the aqueous cleavage of the Si-O bond of Si(CH3)(OH)2-OSi(OH)3 (a cluster model of a low-k organosilicate) by H2F3⁻, 3 further explicit waters, etchant at 1 mol/L, associative path by ωB97M-V/SMD//B3LYP-D4 (remark: this method missed its lab check; the change with temperature is unreliable) → Gibbs energy barrier at 80 °C (largest rise from the reactants or any minimum reached first) 73.8 kJ/mol, log10 of the Eyring rate per bond in s⁻¹ (80 °C, 1 mol/L of etchant) 2.0
amorphous In-Ga-Zn oxide (In:Ga:Zn = 2:3:1), O atom (neighbours Ga at 1.84 Å (which has 4 O), Ga at 2.03 Å (5 O), Ga at 2.16 Å (5 O), In at 2.25 Å (6 O)), defect-free, quenched sample 1, 1 eV broadening, energy scale calibrated to ZnO's measured peak by r²SCAN with a full core hole (remark: such values missed their lab check; a learned potential made the glass) → onset of the O K-edge absorption (where the cross-section reaches 0.25 Mb) 532.69 eV, centroid of the O K-edge absorption (over 528 to 548 eV) 538.59 eV, peak energy of the O K-edge absorption (1st of 3 peaks) 535.0 eV, peak energy of the O K-edge absorption (2nd of 3 peaks) 537.5 eV, peak energy of the O K-edge absorption (3rd of 3 peaks) 541.7 eV
rutile GeO2, nitrogen–nitrogen defect pair (N_{O}–N_{O}), charge state +2, C1 symmetry by HSE06 at r²SCAN's lattice → bond length N-N (at the defect) 1.218 Å
hydrogen interstitial near the heterointerface of an amorphous La2O3 film on amorphous HfO2, at a depth of 5.3 Å in amorphous La2O3 from interface 2, bonded to 1 La + 1 O for q = +1 and to 3 La for q = -1 by HISS (remark: one site in one model; includes a wider rearrangement of the stack; the same calculation in HSE06 missed its lab check) → transition level above valence band of amorphous La2O3 (+1/-1) 3.41 eV
aqueous cleavage of the Si-H bond of SiH(CH3)2-H (a cluster model of hydrogen-rich SiC or SiCO) by F⁻, 3 additional explicit water molecules, 1 M etchant, associative mechanism by PBE0-D3(BJ)/SMD//B3LYP-D4 (remark: this method missed its lab check; a structure keeps a stray imaginary mode) → Gibbs energy of the first intermediate relative to the separated reactants (adduct, 25 °C) 89.0 kJ/mol
H_i in a-In-Ga-O (In:Ga = 1:1), 180-atom supercell, sample 7 by HISS + transition-state theory with r²SCAN prefactors (remark: a learned potential made the glass; the activation energy is too high, to judge by measurements) → log10 of the diffusivity's Arrhenius prefactor in cm²/s (charge +1, 100 to 400 °C) -1.1
amorphous SiO2 with 4.1 OH/nm², loss peak (mostly the O-H stretch of OH bonded to Si) in the infrared difference spectrum (after less before, reacting groups only, field normal to the surface, 20 cm-1 line width) of the step O-H* + O-Ru(C5H5)* → (O)2Ru* + CpH (earlier: RuCp2 binds at O-H and loses Cp as CpH), slab model with a cell area of 1.5 nm² by r²SCAN+rVV10 (remark: not checked against measurements; one small patch, and a learned potential made the glass; the product may have lower forms) → infrared intensity lost (per cell, as that of one line of the same height) 31 km/mol
Ti-doped α-Ga2O3 (space group R-3c), 1.56% Ti on the Ga sublattice, 6.5×10²⁰ cm⁻³, periodic charge-neutral dopants, lattice of the undoped crystal from r2SCAN, site point group 1, no spin-orbit coupling by TASK on r²SCAN geometries (remark: not checked against measurements; another form is close in energy, and other methods may prefer it) → theoretical mean energy of the majority-spin impurity band in the gap (above the valence band edge) 4.21 eV, theoretical bottom of the majority-spin impurity band in the gap (above the valence band edge) 4.21 eV, theoretical top of the majority-spin impurity band in the gap (above the valence band edge) 4.21 eV, filling of the majority-spin impurity band in the gap 100 %, share on Ti of the majority-spin impurity band in the gap 88 %, share on Ti's neighbors of the majority-spin impurity band in the gap 6 %
gas-phase reaction AlMeCl2 + H2O → AlMeCl(OH) + HCl by PBE0-D3(BJ) (remark: not checked against measurements) → reaction entropy at 298 K and 1 bar -10 J/(mol K)
Si(110)–SiO2 interface, O atom (bonded to 2 Si at 1.62 to 1.66 Å with an angle of 155°; 2.9 Å from the defect's centre; 0.4 Å into the amorphous SiO2 from the interface) at a Si dangling bond (backed by two O and one Si) with added NH2 (charge 0; 1.7 Å into the amorphous SiO2 from the interface) in a stack by PBEsol ΔSCF on HSE06 geometries (remark: atoms' shifts narrowly missed their lab check; one small model of the interface) → core-level O 1s binding-energy shift (relative to the mean line inside the amorphous SiO2 without the defect) -0.74 eV, initial-state part of the O 1s shift (relative to the mean line inside the amorphous SiO2 without the defect) 0.31 eV, final-state (screening) part of the O 1s shift (relative to the mean line inside the amorphous SiO2 without the defect) -1.05 eV
amorphous In-Ga-Zn oxide (In:Ga:Zn = 1:4:1), O atom (bonded to 3 Ga and 1 Zn; 2.89 Å from the defect) at an O vacancy holding one H (charge +1; as H on metal; the missing O was bonded to 1 In, 2 Ga and 1 Zn; nearest metals Ga at 1.8 Å, In at 2.3 Å, Ga at 2.8 Å, Zn at 2.9 Å and Zn at 3.2 Å) by HSE06 on r²SCAN geometries (remark: such values missed their lab check; a learned potential made the glass) → quadrupole coupling C_Q of ¹⁷O -3.71 MHz
adsorbate-free In0.5Ga0.5As(110), etch step COF2(g) → COF (on 1 As) + F (on 1 In) (COF2 breaking its C-F bond), lateral cell size: 1.46 nm² by HSE06-D3(BJ)//r²SCAN+rVV10 (remark: not checked against measurements; the alloy is an ordered stand-in; the path starts from an adduct; the saddle covers only a later part of the step; the saddle covers only part of the step) → reverse barrier 0.46 eV
cubic GaSb, hydrogen–silicon defect pair (H_{i}–Si_{Sb}), charge 0, C3v symmetry, atom: the defect's H, with 1 Si and 1 Ga as neighbours by r²SCAN → on-site force constant (stiffest axis, with all other atoms held) 13.1 eV/Å², on-site force constant (middle axis, with all other atoms held) 0.68 eV/Å², on-site force constant (softest axis, with all other atoms held) 0.67 eV/Å², harmonic zero-point energy with H less that with D 49 meV
amorphous Al2SiO5, reaction Si-O + HCl → Si-Cl + H-O of one molecule with one Si-O bond, at one 1.63 Å bond picked as typical, with the attacked Si bonded to 4 O, and the leaving O to 2 Si at an angle of 137° to the bond, at the transition state by r²SCAN+rVV10 (remark: a learned potential made the glass; other bonds change too) → Bader charge of the attacked Si 3.21 e, Bader charge of the leaving O -1.54 e, Bader charge of the molecule's Cl -0.71 e, Bader charge of the transferred H 0.65 e
Cu2Al3 in P-3m1, O at a vacancy of Cu near Cu on Al's site, replacing one 1a Al atom by r²SCAN (remark: not checked against measurements) → formation energy relative to that of interstitial O next to a vacancy of Al, vacancy on the 1a Al site -1.00 eV
the reaction HCOOH* → CHOH* + O* on Ru(0001) precovered with 1.3 dmbd per nm², 1.59 nm² cell, dmbd: 2,3-dimethylbutadiene by r²SCAN+rVV10//rev-vdW-DF2 (remark: the same calculation in rev-vdW-DF2 missed its lab check on clean surfaces' barriers) → activation barrier from the adsorbed reactant 0.61 eV
Ge(001)–Al2O3 interface, Ge atom (bonded to 1 N at 1.92 Å and 3 Ge at 2.43 to 2.54 Å; bonded to the added N; 1.9 Å into the Ge from the interface) at a Ge dangling bond (backed by three Ge) with N in place of the Ge (charge 0; 1.1 Å into the Ge from the interface) in a stack by HSE06 (remark: one small model of the interface) → intrinsic-atomic-orbital (IAO) charge of Ge (ground state) 0.34 e
OH on Mo(321) with 1.2 preadsorbed C6H6 per nm², periodic surface cell of 1.67 square nanometres by rev-vdW-DF2 (remark: this method missed its lab check on clean surfaces; the clean surface's cell may differ in width) → change in adsorption energy from the clean surface (positive if weaker) 0.08 eV
a single Ir adatom at a B step (with a triangular microfacet) of Al(111) by r²SCAN+rVV10 (remark: this method missed its lab check on barriers; the adatom is metastable, as it's lower once it enters or rearranges the surface; it may sink or react before it hops) → hopping barrier on the upper terrace 0.264 eV, hopping barrier along the step's foot 0.506 eV
2H-MoSe2, platinum substitutional on molybdenum by r²SCAN+rVV10 with HSE06 band edges (remark: a charge may not be stable) → lowest stable charge -2 e
metal-ferroelectric-metal stack of (111)-oriented Pca2_1 Hf0.5Zr0.5O2 and Pt(111) electrodes at zero bias, 6 cation planes thick, ordered alloy, fcc Pt strained to fit the film, abrupt single-domain model, polarization counted from cubic fluorite, with W in place of all the outermost cations and 1 O added for each outermost cation at its top interface, polarized toward the top interface, at the interface that the polarization points away from by r²SCAN+rVV10 (remark: not checked against measurements; an electrode reconstructed; the film became distorted at an interface) → distance from the film's outermost cations to the electrode's first plane 3.00 Å, buckling of the electrode's first plane 0.17 Å, Bader charge of the nearer half of the electrode 0.10 e/nm², mean Bader charge of the film's outermost O -1.21 e, greatest height of the film's O beyond its outermost cations 1.07 Å
CH3CH2C* → CH3CHC* + H* step on Al-terminated D0₂₃-ZrAl3(110) by RPBE//rev-vdW-DF2 → activation barrier from the adsorbed reactant 0.75 eV
wurtzite GaN in P6_3mc, lithium–boron defect pair (Li_{Ga}–B_{Ga}), charge -1, C1 symmetry, local vibrational mode: the 2nd highest of 9 by r²SCAN (remark: may lie within the host's longitudinal optical band) → share of the mode's kinetic energy (on the defect's B) 0.36, share of the mode's kinetic energy (on an N 1.66 Å from the defect's B) 0.11, share of the mode's kinetic energy (on an N 1.60 Å from the defect's B) 0.09, share of the mode's kinetic energy (on an N 1.67 Å from the defect's B) 0.05, share of the mode's kinetic energy (on an N 1.65 Å from the defect's B) 0.05, share of the mode's kinetic energy (on an N 1.96 Å from the defect's Li, the higher in share of 2 such) 0.05
monoclinic HfO2 in P2_1/c, zirconium–tin defect pair (Zr_{Hf}–Sn_{Hf}), charge -1, spin 1/2, about C1 symmetry, nucleus: Sn with 6 O at 2.07 to 2.36 Å, part of the defect and with the most spin by DD-PBE0 on HSE06 geometries (remark: this charge is never the stable one) → net spin on the atom (in its Voronoi cell) 0.404 electrons